According to PBE, LiNiO6Cl (P312) has a CBM effective mass of 2.68 m₀.

According to rSCAN, Na2GeS3 (Cmc21) (on the lattice of Ag2GeS3) (remark: doubtful) has a CBM effective mass of 0.47 m₀.

At the LDA level, SnSiO₄ (C222₁) shows a CBM effective mass of 0.48 m₀.

At the PBE level, MgZn3Te4 (Pm) shows a CBM effective mass of 0.10 m₀.

At the MS2 level, Ge₃Si₃N₈ (P6̄) (biaxially strained by +1% in the (0001) plane) shows a CBM effective mass of 0.33 m₀.

At the rev-vdW-DF2 level, WMoSe₂Te₂ (P3m1) (biaxially strained by -2% in the (0001) plane) shows a CBM effective mass of 0.48 m₀.

According to PBE, TlGaF₄ (I4̄m2) has a CBM effective mass of 0.61 m₀.

At the r²SCAN level, Si4GeSn3 (Cm) (remark: doubtful: the gap is so narrow that the bands may be inverted) shows a CBM effective mass of 0.09 m₀.